crystal, space group, functional, bulk modulus B [GPa]
Ba2MoO4, I4/mmm, r²SCAN, 125